* HfSn/BeTe(110): r²SCAN interface energy 0.22 J/m^2